Crystal; Space group; Case; Method; Remark; Result
orthorhombic Cu3Al; Pmmn; self-supporting film (orientation (100), thickness 0.63 nm), 3 atomic layers, a and b labelled so that a is the shorter; DFT (r2SCAN); -; "relaxed interlayer spacing d_1,2 (layers numbered from the top) 2.109 Å; relaxed interlayer spacing d_2,3 (layers numbered from the top) 2.109 Å"
tetragonal W2N; I41/amd; self-supporting film (orientation (100), thickness 0.64 nm), 3-atomic-layer-thick film; DFT (r2SCAN); -; "relaxed interlayer spacing d_1,2 (layers numbered from the top) 2.130 Å; relaxed interlayer spacing d_2,3 (layers numbered from the top) 2.130 Å"
Cu2Al3; P-3m1; free-standing 2.99 nm thick (0001) film, 30 atomic layers, both faces Al-terminated and cut 0.95 Å above the next Cu layer; DFT (r2SCAN); magnetic here, unlike the bulk, perhaps spuriously; "relaxed interlayer spacing d_1,2 (layers numbered from the top) 0.890 Å; relaxed interlayer spacing d_2,3 (layers numbered from the top) 0.703 Å; relaxed interlayer spacing d_3,4 (layers numbered from the top) 0.976 Å"
cubic HfN; Fm-3m; self-supporting film (orientation (110), thickness 0.64 nm), 4-atomic-layer-thick film; DFT (r2SCAN); magnetic here, unlike the bulk, perhaps spuriously; "relaxed interlayer spacing d_1,2 (layers numbered from the top) 1.471 Å; relaxed interlayer spacing d_2,3 (layers numbered from the top) 1.702 Å; relaxed interlayer spacing d_3,4 (layers numbered from the top) 1.471 Å"